Calculated properties

Within HSE03, the Au$_{Al}$ defect (6-fold site) in brownmillerite C2A (substituted fraction x = 1/8) is found to have a calculated widest gap near the Fermi level of 3.506 eV and a calculated gap between filled and empty levels of 3.506 eV. a (110)-oriented TaRuAu surface (space group I4mm) (11.7 Å thick film) was studied in PBEsol+DMFT, where its calculated band gap equals 0.00 eV. a (110)-oriented V$_4$MoIr$_5$ surface (space group P4/mmm) (7.7 Å thick film) was studied in GGA-PBEsol, where its density of states within about 0.2 eV of the Fermi level equals 1.187 states/eV per atom. Within GGA-PBEsol, the Hf$_{Zr}$ defect (11-fold site) in Zr$_6$Bi$_2$As (space group P31m) (substituted fraction x = 1/18) is found to have a substitution energy of 0.42 eV. Within r²SCAN, the V$_{Te}^{0}$ defect (site 5 of 6) in Mg$_3$Cd$_2$HgTe$_6$ (space group Cm) (vs. pure elements, 36 atoms/cell) is found to have a defect formation energy of 2.41 eV. Within HSE, Ni$_{10}$Au$_2$InCo$_3$ (space group Pmmm) (remark: doubtful: it includes the strain energy of another functional's geometry) is found to have an energy of formation of -0.04 eV/atom. Ca$_5$Au$_2$ (space group C2/c) was studied in r2SCAN+D3(BJ)-ATM, where its energy of formation equals -0.57 eV/atom. Within PBEsol+SOC, a slab model of the (110) surface of Co$_2$Pt (t$_{film}$ ≈ 7 Å, surface ∥ parent {100}_cubic, outermost Co → Rh) is found to have a work function of 5.32 eV. a (10$\bar{1}$0)-oriented TiNbAl surface (space group P6$_3$/mmc) (7.9 Å thick film) was studied in GGA-PBEsol, where its surface energy equals 2.52 J/m2. CaMgSn2O6 (space group R3) was studied in SevenNet-0 (machine-learned potential), where its volume equals 12.7 Å³/atom. The Ti$_{Hf}$ defect (6-fold site) in Hf$_2$Ir (space group Fd$\bar{3}$m) (substituted fraction x = 1/16) was studied in r²SCAN, where its lattice constant a equals 12.29 Å, its mean distance from the doped site to its 6 nearest neighbours equals 2.687 Å and its change in volume per atom equals -1.505 %. Within LDA, a neutral Zn vacancy (site 4 of 4) in MgCdZn4Te6 (space group P1) (36-atom cell, from the pure elements) (remark: doubtful: it includes the strain energy of another functional's geometry) is found to have a defect formation energy of 2.33 eV. Within r2SCAN+SOC, the W$_{Si}$ defect in tantalum disilicide (space group P3$_2$12) (substituted fraction x = 1/18) is found to have a substitution energy of 2.48 eV. Within HSE, Ca$_3$Bi$_3$As$_2$PSe$_3$ (space group Cm) is found to have an energy of formation of -0.95 eV/atom. A neutral Th-on-K antisite (4-fold site) in K4ThO4 (space group C2/m) (27-atom cell) was studied in r2SCAN+rVV10, where its net spin moment of the cell equals 1 μB and its largest spin moment on one atom equals 0.021 μB. a (100)-oriented Mg$_7$In$_2$Ga$_2$ surface (space group C2/m) (3.4 Å thick film) was studied in HSE, where its density of states within about 0.2 eV of the Fermi level equals 0.518 states/eV per atom.